First-principles data

Rb<sub>4</sub>CsP<sub>4</sub> (space group #12) was studied in r2SCAN+rVV10, where its electron mass (at 3° from c) equals 0.37 m_e, its electron mass (along b) equals 2.0 m_e and its electron mass (at 3° from the normal to the bc plane) equals 3.6 m_e.

Within r2SCAN+U, K3FeIn2O6 (space group C2/m) is found to have an electron mass (along b) of 1.2 m_e, an electron mass (along a) of 1.5 m_e and an electron mass (normal to the ab plane) of 6.4 m_e.

Within r2SCAN, IrHgSr<sub>2</sub>O<sub>6</sub> (space group #148) is found to have an electron mass (in the ab plane) of 1.1 m_e and an electron mass (along c) of 1.0 m_e.

C<sub>20</sub>S<sub>2</sub>F<sub>14</sub> (space group #12) was studied in r2SCAN+rVV10, where its electron mass (along a) equals 0.95 m_e and its electron mass (along b) equals 2.7 m_e.

Sr<sub>2</sub>GeF<sub>8</sub> (space group #12) was studied in r2SCAN, where its electron mass (along b) equals 0.55 m_e, its electron mass (at 27° from [101]) equals 0.67 m_e and its electron mass (at 14° from [10−1]) equals 0.93 m_e.

BaTb2S4 (space group Pnma) was studied in r2SCAN+rVV10, where its electron mass (along b) equals 0.31 m_e, its electron mass (along c) equals 0.62 m_e and its electron mass (along a) equals 1.0 m_e.

SrGe<sub>4</sub>O<sub>9</sub> (space group #150) was studied in r2SCAN, where its electron mass (in the ab plane) equals 0.40 m_e and its electron mass (along c) equals 0.37 m_e.

InZnLaTe3 (space group Cmcm) was studied in r2SCAN+rVV10, where its electron mass (along a) equals 0.28 m_e, its electron mass (along b) equals 1.6 m_e and its electron mass (along c) equals 2.7 m_e.

ScCr2VO6 (space group R3) was studied in r2SCAN+U, where its electron mass (in the ab plane) equals 6.8 m_e and its electron mass (along c) equals 27 m_e.

Ba<sub>4</sub>SbAsI<sub>2</sub> (space group #10) was studied in r2SCAN+rVV10, where its electron mass (at 6° from [10−1]) equals 0.48 m_e and its electron mass (across that direction) equals 0.41 m_e.

Be<sub>2</sub>CeNaH<sub>8</sub> (space group #148) was studied in r2SCAN, where its electron mass (in the ab plane) equals 38 m_e.

Within r2SCAN, Cu<sub>2</sub>La<sub>2</sub>Ba<sub>4</sub>O<sub>9</sub> (space group #118) is found to have an electron mass (along c) of 1.1 m_e.

Cs3RbZn2Sn2 (space group Pm) was studied in r2SCAN, where its electron mass (at 14° from a) equals 0.65 m_e, its electron mass (along b) equals 1.0 m_e and its electron mass (at 14° from the normal to the ab plane) equals 1.3 m_e.

TlMnBrCl2 (space group P4/mmm) was studied in r2SCAN+U+rVV10, where its electron mass (in the ab plane) equals 0.33 m_e and its electron mass (along c) equals 0.60 m_e.

Within r2SCAN, PdAgNa<sub>2</sub>O<sub>4</sub> (space group #10) is found to have an electron mass (at 9° from c) of 2.4 m_e, an electron mass (along b) of 7.5 m_e and an electron mass (at 9° from the normal to the bc plane) of 10 m_e.

Within r2SCAN+rVV10, MnCdMgTe<sub>3</sub> (space group #156) is found to have an electron mass (in the ab plane) of 1.1 m_e and an electron mass (along c) of 8.3 m_e.

CuBiTlCl<sub>6</sub> (space group #5) was studied in r2SCAN+rVV10, where its electron mass (at 2° from the normal to the bc plane) equals 16 m_e.

Mn<sub>3</sub>K<sub>2</sub>S<sub>4</sub> (space group #13) was studied in r2SCAN, where its electron mass (along b) equals 2.9 m_e, its electron mass (at 6° from a) equals 7.4 m_e and its electron mass (at 6° from the normal to the ab plane) equals 24 m_e.

VCaO<sub>3</sub> (space group #15) was studied in r2SCAN+U, where its electron mass (along b) equals 0.42 m_e and its electron mass (along c) equals 0.43 m_e.

Within r2SCAN, TlPu(SO4)2 (space group C2/m) is found to have an electron mass (along b) of 6.0 m_e and an electron mass (at 4° from a) of 25 m_e.

Within r2SCAN+rVV10, NpScCsS<sub>5</sub> (space group #63) is found to have an electron mass (along a) of 3.5 m_e and an electron mass (along c) of 42 m_e.

Within r2SCAN, CuY<sub>3</sub>SiS<sub>7</sub> (space group #173) is found to have an electron mass (in the ab plane) of 0.98 m_e and an electron mass (along c) of 0.73 m_e.

PbO (space group #64) was studied in r2SCAN+rVV10, where its electron mass (along a) equals 0.26 m_e, its electron mass (along b) equals 0.27 m_e and its electron mass (along c) equals 0.47 m_e.

Within r2SCAN+rVV10, Ag<sub>2</sub>CeBa<sub>2</sub>S<sub>5</sub> (space group #12) is found to have an electron mass (along b) of 5.9 m_e.